Relaxed structures from a DFT study of interstitial Li at the P core of the perfect 60° dislocation in GaP (F-43m)

They can include metastable forms and reference structures, such as a clean host or a free molecule. Learned potentials proposed many of the starting structures, and made any amorphous part.

The defect in the dipole's cell (Ga288LiP288, charge +3), relaxed in r2SCAN:
577
Lattice="18.2202 -18.9769 -0.8794 21.7806 18.9769 0.4988 0 0 15.4207" pbc="T T T"
P 23.845 -0.408 -0.212
P 22.119 -3.556 0.009
Ga 11.16 -3.144 -0.006
Ga 17.64 -2.761 -0.01
Ga 24.338 -2.75 0.015
P 20.066 -6.714 0.144
Ga 22.285 -5.924 0.131
P 15.481 -3.597 0.069
P 19.85 -16.2 0.189
Ga 15.504 -15.423 0.239
Ga 22.125 -15.391 0.195
P 22.292 -13.024 0.221
Ga 17.863 -12.247 0.24
P 17.906 -9.883 0.238
P 24.617 -9.865 0.222
Ga 20.12 -9.081 0.203
P 26.878 -6.638 0.199
Ga 15.645 -5.96 0.194
P 29.166 -3.286 0.181
P 15.653 -13.064 0.294
Ga 24.558 -12.256 0.25
Ga 13.534 -9.16 0.348
Ga 26.871 -9.057 0.267
P 13.488 -6.827 0.341
Ga 29.133 -5.747 0.262
P 11.329 -9.905 0.47
Ga 31.625 -2.629 0.47
Ga 9.103 -6.136 0.551
P 9.068 -3.804 0.647
P 38.902 -0.416 0.631
P 6.881 -6.774 0.667
P 32.252 -0.309 0.702
Ga 34.565 0.425 0.662
Ga 4.981 -2.745 0.826
P 35.063 2.759 0.798
Ga 33.118 6.755 0.914
P 5.581 -0.416 1.01
Ga 1.175 0.432 1.01
Ga 30.904 3.808 0.959
P 30.892 6.105 1.014
Ga 7.907 0.377 1.087
P 8.493 2.681 1.121
P 28.746 3.004 1.115
Ga 28.668 9.877 1.107
P 10.878 5.818 1.245
Ga 26.499 6.808 1.192
P 13.133 9.104 1.247
P 26.462 9.137 1.206
Ga 10.905 3.397 1.302
P 24.337 5.956 1.308
Ga 13.135 6.69 1.307
P 19.874 9.087 1.334
Ga 15.393 9.892 1.313
Ga 22.091 9.89 1.304
P 15.453 12.28 1.314
P 22.147 12.253 1.33
Ga 24.36 13.068 1.287
P 15.621 2.756 1.446
Ga 24.465 3.606 1.369
P 17.695 5.927 1.374
Ga 19.917 6.723 1.364
Ga 17.726 13.043 1.352
P 17.922 15.411 1.41
P 24.537 15.431 1.365
Ga 20.206 16.219 1.415
P 22.314 2.76 1.463
Ga 17.853 3.563 1.46
P 13.772 -0.458 1.559
Ga 16.006 0.413 1.606
P 20.524 -0.412 1.699
P 27.155 -0.334 1.712
Ga 22.698 0.416 1.677
Li 11.279 -1.218 1.839
P 18.759 -3.563 1.938
Ga 20.951 -2.759 1.908
P 25.572 -3.504 1.985
Ga 14.337 -2.807 1.953
Ga 27.829 -2.648 2.038
Ga 29.07 0.871 1.964
Ga 18.781 -15.398 2.124
Ga 21.186 -12.234 2.149
P 21.241 -9.864 2.134
Ga 23.479 -9.078 2.14
P 16.748 -6.735 2.122
P 23.446 -6.697 2.075
Ga 18.94 -5.927 2.062
Ga 25.683 -5.887 2.103
P 12.204 -3.661 2.111
P 16.543 -16.232 2.154
P 18.951 -13.035 2.161
Ga 14.599 -12.256 2.234
P 27.995 -9.897 2.215
Ga 16.811 -9.094 2.169
P 30.267 -6.604 2.22
Ga 12.341 -6.036 2.236
P 14.622 -9.915 2.259
Ga 10.221 -9.162 2.41
Ga 32.559 -5.876 2.357
P 32.718 -3.491 2.405
P 10.182 -6.84 2.463
Ga 35.067 -2.747 2.463
Ga 5.843 -5.971 2.627
P 35.581 -0.413 2.578
Ga 37.868 0.403 2.567
P 5.943 -3.623 2.721
Ga 8.146 -2.959 2.673
Ga 31.363 0.692 2.67
Ga 34.099 3.64 2.744
P 34.175 5.969 2.821
P 2.241 -0.392 2.918
Ga 4.532 0.429 2.948
P 31.898 2.965 2.856
P 8.788 -0.688 3.019
P 5.011 2.767 2.994
Ga 29.801 6.835 2.962
P 29.769 9.149 3.015
Ga 7.345 3.505 3.054
Ga 27.649 3.764 3.063
P 7.461 5.892 3.064
P 27.607 6.076 3.103
Ga 9.739 6.66 3.152
Ga 23.231 6.743 3.24
P 16.523 9.097 3.249
P 23.186 9.098 3.223
Ga 12.008 9.943 3.155
Ga 25.379 9.913 3.151
P 25.415 12.258 3.196
P 12.181 2.682 3.268
P 25.569 2.81 3.303
Ga 14.435 3.548 3.344
P 14.31 5.921 3.257
P 21.038 5.93 3.295
Ga 16.555 6.722 3.291
Ga 18.765 9.881 3.262
P 18.828 12.249 3.276
Ga 21.068 13.049 3.268
P 21.269 15.412 3.331
Ga 23.513 16.247 3.309
P 19 2.762 3.411
Ga 21.193 3.571 3.377
Ga 12.702 0.373 3.508
P 17.16 -0.409 3.581
P 23.844 -0.406 3.643
Ga 19.356 0.41 3.577
Ga 25.979 0.486 3.595
Ga 17.609 -2.754 3.831
P 15.447 -3.588 3.902
P 22.118 -3.554 3.863
Ga 24.337 -2.747 3.869
P 19.856 -16.202 4.04
Ga 22.134 -15.4 4.047
P 20.066 -6.712 3.997
Ga 15.629 -5.948 4.037
Ga 22.284 -5.922 3.985
P 29.166 -3.287 4.036
Ga 15.503 -15.423 4.091
P 15.654 -13.065 4.145
P 22.296 -13.03 4.074
Ga 24.563 -12.265 4.106
Ga 17.863 -12.244 4.092
P 17.907 -9.881 4.091
P 24.62 -9.871 4.078
Ga 20.12 -9.079 4.056
Ga 26.872 -9.059 4.124
P 26.878 -6.639 4.055
Ga 29.133 -5.747 4.118
Ga 13.518 -9.118 4.177
P 13.457 -6.773 4.154
Ga 11.188 -2.975 4.185
P 10.709 -0.673 4.16
P 11.323 -9.888 4.316
Ga 31.624 -2.629 4.324
Ga 9.094 -6.137 4.431
P 6.878 -6.782 4.534
P 38.915 -0.417 4.481
Ga 34.562 0.426 4.514
P 9.094 -3.838 4.553
P 32.251 -0.309 4.555
Ga 4.991 -2.745 4.686
P 35.062 2.759 4.651
Ga 30.905 3.813 4.812
Ga 33.117 6.769 4.764
P 5.551 -0.421 4.886
Ga 1.196 0.428 4.854
P 30.893 6.111 4.867
Ga 7.869 0.348 4.951
P 8.493 2.66 4.985
P 28.747 3.007 4.969
Ga 26.496 6.807 5.047
Ga 28.663 9.875 4.967
P 10.878 5.807 5.1
P 13.133 9.102 5.103
P 26.459 9.134 5.063
Ga 24.364 13.07 5.142
Ga 10.907 3.375 5.152
Ga 24.462 3.605 5.225
P 17.698 5.932 5.23
P 24.335 5.954 5.163
Ga 13.13 6.687 5.164
Ga 19.919 6.726 5.219
P 19.877 9.09 5.189
Ga 15.393 9.892 5.169
Ga 22.094 9.892 5.159
P 15.454 12.28 5.169
P 22.151 12.254 5.185
Ga 17.727 13.043 5.207
P 24.547 15.43 5.218
P 15.629 2.754 5.303
P 22.31 2.759 5.318
Ga 17.85 3.568 5.318
P 17.925 15.411 5.264
Ga 20.211 16.219 5.268
P 13.878 -0.478 5.457
P 20.505 -0.41 5.547
Ga 16.037 0.407 5.489
Ga 22.685 0.414 5.528
P 27.157 -0.333 5.566
P 18.744 -3.56 5.78
P 25.572 -3.503 5.839
Ga 14.361 -2.807 5.829
Ga 20.939 -2.757 5.756
Ga 29.072 0.874 5.819
P 23.446 -6.696 5.927
Ga 18.931 -5.923 5.911
Ga 27.829 -2.647 5.892
P 16.543 -16.234 6.003
Ga 18.781 -15.398 5.972
P 18.951 -13.035 6.011
Ga 21.185 -12.232 5.998
P 21.241 -9.863 5.985
Ga 16.806 -9.09 6.018
Ga 23.479 -9.076 5.991
P 16.738 -6.73 5.966
Ga 25.683 -5.885 5.957
Ga 14.596 -12.247 6.076
P 14.613 -9.902 6.087
P 27.994 -9.904 6.072
P 30.265 -6.606 6.076
Ga 12.373 -6.066 6.117
P 12.279 -3.74 6.07
Ga 32.557 -5.877 6.211
Ga 10.222 -9.167 6.27
P 10.198 -6.855 6.325
P 32.716 -3.492 6.258
Ga 35.064 -2.748 6.314
P 35.579 -0.414 6.427
Ga 37.864 0.402 6.411
Ga 5.838 -5.97 6.488
Ga 8.139 -2.959 6.537
Ga 31.365 0.693 6.524
P 5.936 -3.626 6.589
Ga 34.1 3.643 6.596
P 31.899 2.966 6.709
P 34.173 5.973 6.669
P 2.228 -0.392 6.782
Ga 4.515 0.426 6.812
Ga 29.801 6.832 6.818
P 8.787 -0.698 6.918
P 5.007 2.763 6.854
Ga 7.346 3.489 6.908
Ga 27.648 3.762 6.918
P 7.461 5.881 6.923
P 29.77 9.143 6.871
P 27.606 6.073 6.958
Ga 9.741 6.648 7.006
Ga 12.007 9.94 7.011
Ga 25.377 9.911 7.007
P 12.171 2.637 7.108
P 14.304 5.905 7.111
Ga 16.548 6.714 7.145
Ga 23.23 6.743 7.095
P 16.52 9.091 7.104
P 23.184 9.097 7.079
Ga 18.763 9.878 7.117
P 18.827 12.247 7.131
P 25.412 12.256 7.054
Ga 21.068 13.048 7.122
P 25.568 2.808 7.157
Ga 14.415 3.524 7.191
Ga 21.191 3.571 7.233
P 21.037 5.93 7.151
P 21.27 15.411 7.185
Ga 23.516 16.245 7.163
Ga 12.623 0.287 7.277
P 18.999 2.761 7.267
Ga 19.366 0.41 7.447
Ga 25.976 0.485 7.446
P 17.182 -0.413 7.458
P 23.841 -0.407 7.493
P 22.115 -3.554 7.711
Ga 17.628 -2.757 7.694
Ga 24.334 -2.748 7.721
P 20.063 -6.712 7.846
Ga 22.282 -5.922 7.836
P 15.474 -3.596 7.771
P 19.846 -16.2 7.893
Ga 15.504 -15.424 7.941
Ga 22.122 -15.389 7.895
P 22.29 -13.022 7.926
Ga 17.862 -12.246 7.944
P 17.904 -9.882 7.94
P 24.617 -9.866 7.93
Ga 20.118 -9.08 7.907
P 26.877 -6.638 7.909
Ga 15.639 -5.955 7.898
P 29.166 -3.286 7.891
P 15.653 -13.065 7.989
Ga 24.557 -12.258 7.954
Ga 13.532 -9.158 8.034
Ga 26.87 -9.058 7.976
P 13.486 -6.83 8.013
Ga 29.132 -5.747 7.972
Ga 11.192 -2.971 8.008
P 10.693 -0.701 8.032
P 11.328 -9.905 8.171
Ga 31.625 -2.629 8.179
Ga 9.098 -6.147 8.283
P 38.891 -0.416 8.332
P 6.88 -6.79 8.388
P 9.103 -3.852 8.408
P 32.254 -0.309 8.409
Ga 34.566 0.426 8.367
Ga 4.979 -2.747 8.542
P 35.063 2.76 8.504
Ga 33.117 6.757 8.619
Ga 1.158 0.434 8.699
Ga 30.904 3.807 8.667
P 30.893 6.103 8.721
P 5.529 -0.424 8.76
Ga 7.863 0.326 8.815
P 28.747 3.002 8.823
Ga 28.662 9.869 8.821
P 8.482 2.641 8.854
Ga 26.496 6.804 8.902
P 26.458 9.13 8.918
Ga 10.896 3.339 8.985
P 10.877 5.785 8.955
P 24.334 5.953 9.018
Ga 13.125 6.676 9.014
P 13.131 9.094 8.958
P 19.872 9.085 9.044
Ga 15.389 9.887 9.023
Ga 22.089 9.888 9.014
P 15.45 12.276 9.023
P 22.145 12.25 9.041
Ga 24.358 13.066 8.997
Ga 24.463 3.604 9.079
P 17.692 5.922 9.084
Ga 19.913 6.72 9.074
Ga 17.722 13.041 9.06
P 17.917 15.408 9.116
P 24.537 15.425 9.078
Ga 20.2 16.217 9.117
P 15.617 2.737 9.155
P 22.312 2.758 9.173
Ga 17.841 3.556 9.171
P 13.834 -0.504 9.316
Ga 16.008 0.385 9.347
P 20.525 -0.413 9.405
P 27.153 -0.335 9.42
Ga 22.697 0.414 9.385
P 18.764 -3.565 9.638
Ga 20.953 -2.76 9.614
P 25.569 -3.504 9.692
Ga 14.371 -2.813 9.689
Ga 27.827 -2.649 9.746
Ga 29.071 0.868 9.671
Ga 18.779 -15.398 9.829
P 21.237 -9.862 9.84
Ga 23.476 -9.076 9.845
P 16.752 -6.741 9.822
P 23.442 -6.696 9.781
Ga 18.942 -5.928 9.767
Ga 25.68 -5.886 9.811
P 16.54 -16.229 9.86
P 18.947 -13.034 9.868
Ga 14.603 -12.27 9.932
Ga 21.182 -12.231 9.854
P 14.628 -9.934 9.942
P 27.993 -9.903 9.924
Ga 16.812 -9.1 9.873
P 30.265 -6.607 9.93
P 12.303 -3.804 9.861
Ga 12.385 -6.125 9.952
Ga 10.223 -9.19 10.123
Ga 32.557 -5.878 10.066
P 32.716 -3.491 10.114
P 10.2 -6.88 10.175
Ga 35.065 -2.748 10.172
Ga 5.836 -5.981 10.338
P 35.579 -0.413 10.286
Ga 37.864 0.405 10.274
P 5.933 -3.634 10.442
Ga 8.145 -3.001 10.386
Ga 31.364 0.69 10.378
Ga 34.1 3.636 10.452
P 34.175 5.965 10.526
P 2.176 -0.39 10.624
Ga 4.433 0.447 10.631
P 31.898 2.962 10.564
P 4.988 2.772 10.701
Ga 7.326 3.51 10.749
Ga 29.799 6.822 10.672
P 29.768 9.132 10.724
Ga 27.649 3.756 10.772
P 7.452 5.895 10.771
P 27.604 6.067 10.812
Ga 9.735 6.649 10.848
P 8.763 -0.734 10.863
Ga 23.229 6.74 10.949
P 23.181 9.095 10.934
Ga 12.006 9.939 10.863
Ga 25.374 9.907 10.861
P 25.408 12.252 10.908
P 12.154 2.621 10.98
P 25.568 2.805 11.012
Ga 14.417 3.515 11.045
P 14.298 5.895 10.965
P 21.036 5.928 11.005
Ga 16.544 6.707 10.999
P 16.516 9.085 10.959
Ga 18.758 9.873 10.971
P 18.82 12.243 10.985
Ga 21.059 13.044 10.976
P 21.25 15.408 11.037
Ga 23.487 16.244 11.008
P 19.001 2.757 11.119
Ga 21.192 3.57 11.086
Ga 12.723 0.316 11.202
P 17.198 -0.42 11.301
Ga 19.38 0.408 11.296
Ga 25.979 0.482 11.304
P 23.844 -0.408 11.353
Ga 17.646 -2.762 11.547
P 15.497 -3.611 11.615
P 22.119 -3.555 11.573
Ga 24.338 -2.749 11.579
P 20.065 -6.713 11.707
Ga 22.284 -5.924 11.695
P 29.165 -3.287 11.746
P 19.846 -16.2 11.753
Ga 15.504 -15.423 11.803
Ga 22.122 -15.391 11.754
P 22.289 -13.023 11.784
Ga 24.556 -12.255 11.81
Ga 17.862 -12.247 11.803
P 17.904 -9.883 11.802
P 24.615 -9.864 11.786
Ga 20.119 -9.081 11.766
Ga 26.87 -9.058 11.83
P 13.507 -6.871 11.85
P 26.876 -6.639 11.763
Ga 15.651 -5.972 11.751
Ga 29.132 -5.747 11.826
Ga 11.234 -3.212 11.81
P 15.652 -13.065 11.856
Ga 13.543 -9.193 11.883
P 10.776 -0.902 11.87
P 11.33 -9.913 12.029
Ga 31.625 -2.629 12.035
Ga 9.094 -6.2 12.134
P 6.869 -6.809 12.239
P 38.896 -0.415 12.196
Ga 34.564 0.425 12.225
P 9.09 -3.904 12.261
P 32.251 -0.309 12.265
Ga 4.941 -2.748 12.369
P 35.062 2.759 12.362
Ga 30.904 3.804 12.523
Ga 33.117 6.749 12.476
P 5.428 -0.406 12.559
Ga 1.169 0.433 12.573
Ga 7.678 0.375 12.617
P 30.892 6.1 12.577
P 8.441 2.652 12.689
P 28.746 3.001 12.679
Ga 28.657 9.851 12.672
Ga 10.872 3.366 12.837
P 10.867 5.798 12.805
Ga 26.493 6.796 12.756
P 13.129 9.095 12.812
P 26.452 9.121 12.772
Ga 24.349 13.064 12.847
Ga 24.462 3.6 12.934
P 17.694 5.925 12.939
P 24.331 5.949 12.873
Ga 13.125 6.677 12.867
Ga 19.916 6.721 12.928
P 19.871 9.085 12.899
Ga 15.389 9.886 12.878
Ga 22.087 9.887 12.868
P 22.139 12.249 12.894
P 15.45 12.276 12.879
Ga 17.723 13.041 12.917
P 24.509 15.426 12.92
P 15.626 2.741 13.011
P 22.311 2.756 13.028
Ga 17.851 3.561 13.024
P 17.919 15.409 12.975
Ga 20.202 16.218 12.979
P 13.911 -0.5 13.171
Ga 16.076 0.401 13.195
Ga 22.694 0.412 13.242
P 20.52 -0.414 13.265
P 27.156 -0.336 13.277
P 18.761 -3.565 13.501
P 25.571 -3.504 13.55
Ga 14.417 -2.828 13.53
Ga 20.953 -2.761 13.474
Ga 29.072 0.868 13.53
P 23.444 -6.696 13.639
Ga 18.941 -5.929 13.628
Ga 27.829 -2.649 13.603
P 16.541 -16.231 13.72
Ga 18.779 -15.398 13.689
P 18.948 -13.034 13.726
Ga 21.183 -12.232 13.712
P 21.239 -9.863 13.698
Ga 16.81 -9.098 13.735
Ga 23.477 -9.076 13.703
P 16.748 -6.739 13.687
Ga 25.682 -5.886 13.667
P 12.391 -3.913 13.666
Ga 14.6 -12.258 13.799
P 14.62 -9.917 13.82
P 27.993 -9.899 13.779
P 30.265 -6.605 13.785
Ga 12.418 -6.22 13.803
Ga 32.557 -5.877 13.921
Ga 10.221 -9.199 13.982
P 10.206 -6.887 14.033
P 32.716 -3.491 13.97
Ga 35.065 -2.748 14.029
P 35.578 -0.413 14.143
Ga 37.863 0.404 14.133
Ga 5.815 -6.002 14.182
Ga 8.042 -3.016 14.182
P 10.685 -0.876 14.213
Ga 31.365 0.691 14.236
P 5.859 -3.658 14.273
Ga 34.1 3.638 14.31
P 31.898 2.963 14.422
P 34.175 5.967 14.386
P 8.55 -0.703 14.499
P 2.211 -0.39 14.498
Ga 4.485 0.441 14.528
Ga 29.798 6.821 14.529
P 4.996 2.773 14.564
Ga 7.328 3.515 14.607
Ga 27.648 3.757 14.628
P 7.453 5.898 14.63
P 29.766 9.131 14.58
P 27.603 6.068 14.668
Ga 9.734 6.655 14.709
Ga 12.007 9.941 14.719
Ga 25.368 9.9 14.715
P 12.154 2.689 14.828
P 14.303 5.911 14.819
Ga 23.228 6.738 14.805
P 16.52 9.091 14.814
P 23.177 9.091 14.789
Ga 18.762 9.877 14.827
P 18.825 12.246 14.841
P 25.392 12.242 14.759
Ga 21.064 13.047 14.833
Ga 12.669 0.395 14.935
P 25.567 2.806 14.868
Ga 14.435 3.537 14.902
Ga 21.194 3.569 14.942
P 21.036 5.927 14.86
Ga 16.552 6.715 14.854
P 21.262 15.411 14.897
Ga 23.503 16.246 14.875
P 19.002 2.759 14.976
P 17.192 -0.417 15.168
Ga 19.379 0.411 15.161
Ga 25.979 0.483 15.159
